the Ni adatom on Al/Ni-terminated D513 Ni2Al3(01-11) (ideal cut, lowest-energy termination) was studied in r2SCAN (remark: not checked against measurements; a lower form of the defect may exist; uses lower magnetic states in which it wasn't relaxed; this ideal face wouldn't be stable in equilibrium), where its Vineyard frequency prefactor, hop along [100] equals 7.1 THz and its imaginary frequency of the transition state for diffusion along [100] (absolute value) equals 2.6 THz.

Within optB88-vdW//r2SCAN+rVV10, the reaction O-H* + Ru(cymene)(chd) → O-Ru(chd)(cymene·H)* (Ru(cymene)(chd) = (1,3-cyclohexadiene)(p-cymene)ruthenium) on non-crystalline Al$_2$O$_3$ with 7.2 surface OH groups per square nanometer (simulation cell cross-section 1.11 nm²) (remark: r2SCAN+rVV10 missed its lab check on barriers; a lower path may exist; an approximate top, which may be no true saddle; crowded by its periodic images; includes a surface proton's move; one patch of a glass that a learned potential made; the slab has a lower form) is found to have a ΔE‡ (from the adsorbed state) of 1.91 eV.

Within r2SCAN+rVV10, amorphous InGaZnO$_4$ with 7.7 HCl nm⁻² adsorbed on the clean surface (1.16 nm^2 surface supercell) (remark: a rebuilt layer, which a real surface needn't reach; one patch of a glass that a learned potential made) is found to have a mean net atomic charge (Bader) before modification, surface Ga that gains 1 added Cl neighbors of 1.91 e, a mean atoms-in-molecules (AIM) Bader charge after the modification for surface Ga having 1 added Cl in its coordination shell of 1.97 e, an avg. Ga-O back bond length, surface before modification, intact bonds, surface Ga with 1 added Cl of 1.858 angstrom and a final mean length of surviving Ga–O back bonds at surface Ga coordinated by 1 added Cl of 1.885 angstrom.

Within harmonic transition-state theory on optB88-vdW//rev-vdW-DF2, the reaction Co(PF3)3* → Co(PF3)2* + PF3* on Co/Si-terminated CoSi(100) (remark: the same calculation in rev-vdW-DF2 missed its lab check on barriers; no saddle, as the path falls straight to the products) is found to have a lg(k$_{fwd}$/s⁻¹) at 200 °C of 11.2, a lg(k$_{fwd}$/s⁻¹) at 300 °C of 11.4 and a lg(k$_{fwd}$/s⁻¹) at 400 °C of 11.6.

Within r2SCAN+rVV10, the etch step CH3Cl(g) → CH3 (on 1 O) + Cl (on 1 Sn) (CH3Cl breaking its C-Cl bond) on pristine (110) facet of rutile-phase SnO$_2$ (supercell cross-section 1.29 nm²) (remark: sensitive to the slab's thickness) is found to have an E$_{HOMO}$ − E$_{vac}$ of the slab before reaction of -7.83 eV, a slab conduction band minimum (CBM) including surface states, relative to vacuum, before reaction of -6.43 eV and a dipole change Δμ per cell along the outward surface normal (TS minus starting surface) of 0.32 e Å.

the short-circuited V/PbTiO$_3$/V heterostructure (tetragonal P4mm film, all layers (001)-oriented) (17 cation layers, TiO$_2$-terminated, bcc V strained to match the film, abrupt interfaces, single domain) was studied in PBEsol with a finer k-mesh on r2SCAN+rVV10 geometries (remark: the same calculation in r2SCAN+rVV10 missed its lab check; the electrode is strained by up to 7.9%; sensitive to the k-mesh; carriers spilled into the film in r2SCAN+rVV10, so barriers and fields reflect a pinned band edge, not the interface; includes any change in the interface's bonding), where its ΔΦ$_B$ for electrons (P away from electrode − P toward electrode) equals 0.45 eV.

PF3 adsorbed on Ru(0001) was studied in detailed balance with unit sticking on RPBE//rev-vdW-DF2 (remark: the same calculation in rev-vdW-DF2 missed its lab check on binding energies), where its log10(k$_{des}$/s⁻¹) at 200 °C equals 4.6, its log10(k$_{des}$/s⁻¹) at 300 °C equals 6.6 and its log10(k$_{des}$/s⁻¹) at 400 °C equals 8.0.

Gd_Zr at the 180° domain wall on (010) in polar orthorhombic ZrO$_2$ (space group Pca2_1) (tetragonal mode preserved across the wall, polar layers in registry, charge state -1, defect at (0, 0, 0) in the nonpolar parent cell, one defect per 54 Å² of wall) was studied in PBEsol on r2SCAN+rVV10 geometries (remark: not checked against measurements; the wall slides freely from some places; uncorrected for its images' field, which can attract the wall), where its E$_b$ to the domain wall (positive if attractive) equals 0.187 eV.

Within r2SCAN+rVV10, the etch step (*Si)2(*SiH)SiH + HCl(g) → (*Si)(*SiH)SiHCl + *SiH (HCl breaking the Si-Si back bond) on Si(100)-(2×1), with one H on each dimer atom (1.18 nm² cell) is found to have a ZPVE correction to the adsorption energy before reaction of 0.03 eV and a change in zero-point energy from the separated reactants to the product of 0.07 eV.

Within scalar-relativistic r2SCAN, an isolated system of one neutral beryllium atom and one neutral rhodium atom (spin treatment: unrestricted, state: lowest found) is found to have a ⟨S²⟩ value at R = 1.5 Å of 0.80 and a ⟨S²⟩ value at R = 1.6 Å of 0.83.

Interstitial F in wurtzite GaN [P63mc] (net spin 1 μB at charge 0 and 0 μB at charge -1) was studied in HSE06 + one-dimensional multiphonon theory (remark: one charge is never the lowest (negative U); from an extrapolated curve; other routes probably dominate; such values missed their lab check badly, and real capture can be far faster), where its hole-capture cross section of the -1 charge state at room temperature, direct multiphonon process equals 5.9e-19 cm², its hole-capture cross section of the -1 charge state at 150 K, direct multiphonon process equals 4e-20 cm², its hole-capture cross section of the -1 charge state at 450 K, direct multiphonon process equals 1.8e-18 cm², its C$_p$ (300 K, direct multiphonon capture, defect charge q = -1 before capture) equals 5.9e-12 cm³/s and its thermal activation energy of σ$_p$ near 300 K, hole capture by the defect in charge state -1 equals 0.08 eV.

An O atom (in C5O5W; bonded to C, and to W of the surface) of the adsorbed product of the step W(CO)6 → W(CO)5* + CO* on clean W(110) surface (coverage 0.88 × 10¹⁴ cm⁻²) was studied in r2SCAN ΔSCF on r2SCAN+rVV10 geometries (remark: its lab check passed, but had no case like this; the product may have lower forms), where its BE(O 1s) relative to the Fermi edge with single-line experimental calibration equals 530.76 eV.

S-site In in free-standing 2H-MoS$_2$ single layer was studied in HSE06 (remark: such sites, shapes and spins missed their lab check), where its overall spin moment when the charge is +1 equals 0.0 μ_B, its shortest In–Mo interatomic distance at charge +1 equals 3.63 angstrom, its Bader (QTAIM) charge of the In atom, q = +1 equals 0.68 e, its overall spin moment when the charge is 0 equals 1 μ_B, its shortest In–Mo interatomic distance at charge 0 equals 3.45 angstrom and its Bader (QTAIM) charge of the In atom, q = 0 equals 0.60 e.

Within r2SCAN-D4//ωB97X-D3(BJ), the gas-phase dissociative ionization e⁻ + Zr(OtBu)2 → Zr(OtBu)⁺ + OtBu + 2 e⁻ (remark: not checked against measurements) is found to have an E$_{th}$ (thermochemical, 0 K) of 10.56 eV.

GaEt3 adsorbed on fluorinated wurtzite ZnO(10-10), with 11.9 F per nm² (coverage 0.75 per nm², intact) was studied in HSE06-D3//r2SCAN+rVV10 (remark: not checked against measurements; partly dissociated, with a bond stretched by over 18%; the surface is metastable, as it has a lower form; at best metastable, as a reacted form is lower in r2SCAN+rVV10; a bond of the surface opens), where its adsorption energy (negative if bound) equals -1.17 eV.

The reaction SiH3Cl(g) → SiH2Cl* + H* (dissociative adsorption; SiH2Cl goes to the Ge atom and H to the Si atom) at the two atoms of one dimer (bare Si and bare Ge) on otherwise hydrogen-covered silicon (001)-(2×1) surface (periodic surface cell, 2.36 nm²) was studied in transition-state theory on HSE06-D3(BJ)//r2SCAN+rVV10 (remark: r2SCAN+rVV10 missed its lab check on barriers), where its log10 k (s⁻¹) for barrier crossing from the adsorbed state, 800 °C equals 11.4 and its log10 k (s⁻¹) for barrier crossing from the adsorbed state, 1000 °C equals 11.5.